According to r2SCAN+rVV10, AsGeInS in R3m has a ρ_calc of 4.83 g/cm^3, an energy relative to the most stable decomposition products of 49 meV per atom and a cohesive energy (E_coh) of 3.56 eV/atom. According to r²SCAN, ordered Mg₂.₅Zn₀.₅Sb₂ in I2₁2₁2₁ has a volume per atom of 28.5 Å^3/atom. According to r²SCAN, Mg₄N₁₂P₆Te in R3m has a magnetization M of 0.00 μ_B/atom. Measurements on Ni2Si (Pnma) find a plasma energy of 2.4 eV (optical). At the r2SCAN, from the optical spectrum level, delta-dinickel silicide shows a Drude plasma frequency of 4.42 eV. At the HSE level, NdZnPO in R-3m shows a ρ_calc of 5.97 g/cm^3 and an energy relative to the most stable decomposition products of -82 meV per atom. At the r²SCAN level, CHf₂N₃Zr₂ in R3̄m shows a shear modulus of 175 GPa and a Young's modulus of 430 GPa. According to r²SCAN, LaCu2O4 in C2/m has a compression modulus of 87 GPa. According to the Boltzmann equation for a metal (r2SCAN, scaled by Ziman's formula, with PBEsol's spin-orbit correction), Y3C12Sb2 in P-3m1 (spin-orbit: if heavy) has a phonon-limited resistivity at 77 K from the Ziman formula (r2SCAN, including any spin-orbit correction) of 3.06 uOhm cm. According to r²SCAN, terbium metaborate in Ibam (remark: 4f moments left out) has a magnetization M of 0.00 μ_B/atom. According to r²SCAN, GeTe in R-3m has a magnetization M of 0.00 μ_B/atom. When KReO4 (I41/a) is measured, the bulk modulus is 18 GPa. According to r²SCAN, potassium tetraoxorhenate(VII) in I4₁/amd has a compression modulus of 22 GPa. At the r²SCAN level, B₆LaV₂ in Immm shows a room-temperature resistivity of 18.0 uOhm cm. According to HSE, CdCs₈O₁₂Pb₇ in R3 has a bandgap calculated with spin–orbit coupling (SOC) of 2.26 eV, a ρ_calc of 6.00 g/cm^3 and an energy relative to the most stable decomposition products of 18 meV per atom. At the HSE06+D3 level, Mg2CdCl6 in C2/m shows a calculated E_g^dir of 5.90 eV, a ρ_calc of 3.06 g/cm^3 and an energy relative to the most stable decomposition products of 7 meV per atom. At the r²SCAN level, As₄Co₆Mn in P6̄m2 shows a compression modulus of 168 GPa. According to r2SCAN+U, Na3CaFe2(PO4)3 in R-3c has a volume per atom of 12.0 Å^3/atom. According to r2SCAN+rVV10, Au₂BiSbTe₂ in Cc has a volume per atom of 27.8 Å^3/atom. At the r2SCAN+rVV10 level, AcNaS₂ in I4₁/amd shows a ρ_calc of 4.79 g/cm^3, an energy relative to the most stable decomposition products of -12 meV per atom and a cohesive energy (E_coh) of 4.89 eV/atom. At the HSE level, Ge₃O₈Pd in Cmmm shows a magnetization M of 0.00 μ_B/atom. At the r²SCAN level, the (001) surface of CuB4As3S2 in I-4m2 shows a specific surface energy of 1.04 J/m2. According to r²SCAN, BBeO₅Ta in P4/nmm has a compression modulus of 192 GPa. At the HSE level, ordered Sn₀.₅Ge₀.₅S in R3m shows a calculated band-gap energy of 1.24 eV. According to r2SCAN with the coupling to phonons, Nb₂Ti in P2₁/m has a r2SCAN electronic specific heat coefficient γ, including any spin-orbit correction of 20.69 mJ/(mol K²). According to r2SCAN+rVV10, a (110)-oriented CdCs₂GeTe₄ surface in I4̄2m has a specific surface energy of 0.26 J/m2.